First-principles data

1. Ni6PtMn (Fm-3m): PBEsol net spin moment 0.94 μB per atom
2. Ni4MnLi3O8 (C2/m): r2SCAN net spin moment 0.00 μB per atom
3. SnVS4 (Cmmm): AM05 net spin moment 0.17 μB per atom
4. MoLu2N2O2 (P-6m2): PBEsol net spin moment 0.09 μB per atom
5. Nb2TiVO8 (C2/m), +3% shear strain between [010] and [001]: PBEsol net spin moment 0.20 μB per atom
6. Ni3Pt3Fe2 (P4mm), under uniaxial strain of +1% in the [001] direction: PBE net spin moment 1.15 μB per atom
7. NbTiO4 (I-4m2), under uniaxial strain of +1.6% in the [110] direction: WC net spin moment 0.07 μB per atom
8. MoFeNi2 (P4/mmm): PBEsol (remark: doubtful: the run may have ended in a false, metastable or unconverged electronic or spin state) net spin moment 0.00 μB per atom
9. Rb2MnO3 (Cmce): PBE+U net spin moment 0.50 μB per atom
10. Ti3Se4 (C2/m): r2SCAN net spin moment 0.52 μB per atom
11. RbMnBr3 (P63/mmc), spins ferromagnetic: LDA+U net spin moment 1.00 μB per atom
12. L10 GaMn, under biaxial strain of +0.5% in the (001) plane: PBEsol net spin moment 1.20 μB per atom
13. V2Se3Te, sheet, +2.4% biaxial strain in its plane: PBE net spin moment 0.33 μB per atom
14. EuGeN2 (P3m1): r2SCAN+rVV10 net spin moment 1.67 μB per atom
15. FeNiGe2 (Pmc21), -1.5% biaxial strain in the (001) plane: PBEsol net spin moment 0.30 μB per atom
16. Sn2CoCr (P2/m): LDA net spin moment 0.48 μB per atom